DFT results

Si2Y3(001) slab in #127 by RPBE => RPBE ΔE_ads(*N) -2.21 eV